{"compound": "hydroxylated anatase TiO2(001), with 4.7 terminal OH per nm²", "system": "surface O atom (bonded to H and Ti, and to Zr of the adsorbate; 0.4 Å above the adsorbate-free surface's top heavy atom) beside intact adsorbed ZrCl4, coverage 0.78 per nm²", "method": "r²SCAN on r²SCAN+rVV10 geometries", "remark": "the real surface's full reconstruction is left out", "Bader charge of O (ground state) [e]": -1.27, "Bader charge of O (with the core hole, counting its charge) [e]": -0.80}
{"compound": "cubic Y2O3", "space_group": "Ia-3", "system": "complex of Ge substituting for Y and the H interstitial, defect charge 0, at the Y position coordinated by 6 oxygen atoms at 2.28 Å", "method": "DFT (r2SCAN)", "Bader charge of O (one atom 2.0 Å from the defect's centre) [e]": -1.40, "Bader charge of O (one atom 2.3 Å from the defect's centre) [e]": -1.42, "Bader charge of O (one atom 2.4 Å from the defect's centre) [e]": -1.43, "Bader charge of O (one atom 2.6 Å from the defect's centre) [e]": -1.43, "Bader charge of O (one atom 2.7 Å from the defect's centre) [e]": -1.42, "Bader charge of O (one atom 2.9 Å from the defect's centre) [e]": -1.41}
{"compound": "non-crystalline Al2O3 carrying 7.2 OH per nm² of surface", "system": "surface O atom (bonded to 2 Al; 2.7 Å below the adsorbate-free surface's top heavy atom) beside reacted OH (turned into H2O (with H from the slab, on Al)), coverage 0.90 × 10¹⁴ cm⁻²", "method": "r²SCAN on r²SCAN+rVV10 geometries", "remark": "one small patch, and a learned potential made the glass; the surface is metastable, as it has a lower form; other products may be lower", "Bader charge of O (ground state) [e]": -1.14, "local spin moment of O (ground state) [μB]": 0.56}
{"compound": "beta-Ga2O3", "space_group": "C2/m", "system": "complex of Sn substituting for Ga and the H interstitial, net charge 0, at the Ga lattice position having 6 O atoms 1.94 to 2.07 Å away", "method": "DFT (r2SCAN)", "Bader charge of O (mean over 2 atoms 1.7 Å from the defect's centre) [e]": -1.29, "Bader charge of Ga (mean over 2 atoms 2.2 Å from the defect's centre) [e]": 1.86, "Bader charge of O (one atom 2.5 Å from the defect's centre) [e]": -1.31, "Bader charge of O (mean over 2 atoms 2.6 Å from the defect's centre) [e]": -1.30, "Bader charge of O (one atom 2.8 Å from the defect's centre) [e]": -1.30, "Bader charge of O (mean over 2 atoms 3.2 Å from the defect's centre) [e]": -1.31}
{"compound": "hydroxylated (-111) surface of monoclinic HfO2 (2.3 terminal OH/nm², 2.3 bridging OH/nm², 2.3 H2O/nm²)", "system": "surface O atom (bonded to H and 3 Hf; 1.6 Å below the adsorbate-free surface's top heavy atom) beside reacted NF3 (split into FNO (with O from the slab, with no bond to the surface) and 2 × F (on Hf)), coverage 0.76 × 10¹⁴ cm⁻²", "method": "r²SCAN on r²SCAN+rVV10 geometries", "remark": "other products may be lower", "Bader charge of O (ground state) [e]": -1.37, "Bader charge of O (with the core hole, counting its charge) [e]": -1.01}
{"compound": "Ge(100)-(2×1), with one OH and one H on each dimer, and every OH on the same side of the row", "system": "O atom (in CHO; bonded to C, and to Ge of the surface) of reacted CO (turned into CHO2 (with OH from the slab, on Ge)), coverage 0.78 per nm²", "method": "r²SCAN on r²SCAN+rVV10 geometries", "remark": "other products may be lower", "Bader charge of O (ground state) [e]": -1.20, "Bader charge of O (with the core hole, counting its charge) [e]": -0.72, "adsorbate's gain of Bader electrons with the core hole (which overstates the charge transfer)": 0.43}
{"compound": "α-cristobalite SiO2(101) slab with single (Q3) silanols at a coverage of 4.9 nm⁻²", "system": "O atom (in C3H8O2V; bonded to C and V; accepting an H bond from O) of the adsorbed product of the step O-VO(OiPr)2* → O-VHO(OiPr)* + Me2C=O (earlier: VO(OiPr)3 binds at O-H and loses OiPr as iPrOH), coverage 0.61 × 10¹⁴ cm⁻²", "method": "r²SCAN on r²SCAN+rVV10 geometries", "remark": "the product may have lower forms", "Bader charge of O (ground state) [e]": -1.06, "Bader charge of O (with the core hole, counting its charge) [e]": -0.67, "adsorbate's gain of Bader electrons with the core hole (which overstates the charge transfer)": 0.22}
{"compound": "amorphous Si2N2O with 1.7 NH2, 3.4 OH and 3.4 NH per nm²", "system": "O atom (bonded to N of the surface) of reacted O2 (split into O (on N) and O (on Si)), coverage 0.85 per nm²", "method": "r²SCAN on r²SCAN+rVV10 geometries", "remark": "one small patch, and a learned potential made the glass; the surface is metastable, as it has a lower form; other products may be lower", "Bader charge of O (ground state) [e]": -0.34}
{"compound": "α-quartz GeO2", "system": "complex of F substituting for O and the H interstitial, charge 0, atom: O with 2 Ge at 1.76 to 1.79 Å, 2.6 Å from the defect", "method": "DFT (r2SCAN)", "Bader charge of O (ground state) [e]": -1.25, "change in the Bader charge of O (from the perfect crystal) [e]": 0.01}
{"compound": "TiN(111)/Hf0.5Zr0.5O2/TiN(111) heterostructure with an orthorhombic Hf0.5Zr0.5O2 layer", "system": "added O atom (bonded to 3 Ti at 2.20 to 2.27 Å and 2 Zr at 2.23 to 2.34 Å; 1.4 Å outside the electrode's outer plane that the polarization points towards) at interstitial O (1.4 Å outside the electrode's outer plane that the polarization points towards) in a stack", "method": "DFT (r2SCAN)", "remark": "one small model of the interface; the stack's own moments are left out", "Bader charge of O (ground state) [e]": -1.45}
{"compound": "zircon (ZrSiO4)", "system": "complex of a Zr vacancy and the H interstitial, charge -3, atom: O with 1 H at 0.98 Å, 1 Si at 1.64 Å and 1 Zr at 2.27 Å, 1.0 Å from the defect", "method": "DFT (r2SCAN)", "Bader charge of O (ground state) [e]": -1.50, "change in the Bader charge of O (from the perfect crystal) [e]": -0.02}
{"compound": "HfZrO4", "space_group": "Pc", "system": "Sc on Hf's site next to a vacancy of O, polar orthorhombic phase, Hf and Zr in alternate (001) planes, charge -1, on the O site with 2 Hf at 2.13 to 2.25 Å and 2 Zr at 2.13 to 2.26 Å", "method": "DFT (r2SCAN)", "remark": "the vacancy's electrons may be shared out unevenly", "Bader charge of O (one atom 2.0 Å from the defect's centre) [e]": -1.36, "Bader charge of O (mean over 2 atoms 2.1 Å from the defect's centre) [e]": -1.35, "Bader charge of Zr (one atom 2.7 Å from the defect's centre) [e]": 2.42, "Bader charge of Hf (one atom 2.7 Å from the defect's centre) [e]": 2.11, "Bader charge of O (mean over 2 atoms 2.9 Å from the defect's centre) [e]": -1.33, "Bader charge of Zr (one atom 2.9 Å from the defect's centre) [e]": 2.31}